Formula	Symmetry	Case	Functional	Remark	Result
hexagonal AgCu₃Au₃In	P6̄m2	3 + 3 superlattice	r2SCAN	doubtful: the k-mesh, or the interpolation on it, may be too coarse	D(E) averaged from about 0.4 eV below to about 0.4 eV above EF 0.257 states/eV per atom
tetragonal Co₂Ir₂Rh	P4/m	1 + 1 superlattice	WC	-	D(E) averaged from about 0.4 eV below to about 0.4 eV above EF 1.426 states/eV per atom; degree of spin polarisation around EF -3.11 %; largest single-site spin moment (m_max) 1.236 Bohr magnetons
YLu	P-6m2	1 + 1 superlattice	r2SCAN-L	-	D(E) averaged from about 0.4 eV below to about 0.4 eV above EF 1.629 states/eV per atom
Mg2LaSmCu4	P-3m1	2 + 2 superlattice	HISS	-	D(E) averaged from about 0.4 eV below to about 0.4 eV above EF 0.500 states/eV per atom; degree of spin polarisation around EF 11.38 %; largest single-site spin moment (m_max) 5.788 Bohr magnetons
tetragonal Ti₄Co	I4/m	-	BLYP	-	D(E) averaged from about 0.4 eV below to about 0.4 eV above EF 1.359 states/eV per atom
monoclinic PdCuTe₄	P2/m	-	r2SCAN	-	D(E) averaged from about 0.4 eV below to about 0.4 eV above EF 0.501 states/eV per atom
orthorhombic Sc₂Zr₃Ti₃P₄	Pmm2	1 + 1 superlattice	LAK	-	D(E) averaged from about 0.4 eV below to about 0.4 eV above EF 0.667 states/eV per atom
InGaBiAs	P-4m2	2 + 2 superlattice	r2SCAN	-	D(E) averaged from about 0.4 eV below to about 0.4 eV above EF 0.088 states/eV per atom